Computed values

Crystal	Space group	System	Theory	Result
CuFeHf2	P4/mmm	(110) surface plane, slab thickness = 8.8 Å	GGA-PBEsol	density of electronic states g(E) within roughly 0.2 eV on either side of the Fermi level 0.795 states/eV per atom; highest spin magnetic moment among all atomic sites 0.000 Bohr magnetons
RuYSi	Pnma	(010) surface plane, slab thickness = 6.4 Å	BEEF-vdW	density of electronic states g(E) within roughly 0.2 eV on either side of the Fermi level 0.795 states/eV per atom